First-principles data

| compound | symmetry | method | volume [Å3/atom] |
|---|---|---|---|
| NiBe | Cmcm | r²SCAN | 8.8 |
| rhombohedral Ga2Cu3La5Si3BrF | R3m | r2SCAN+rVV10 | 22.6 |
| trigonal GdCa2O3 | P-3m1 | r²SCAN | 14.0 |
| monoclinic Au3LuO6 | C2/m | r²SCAN | 14.3 |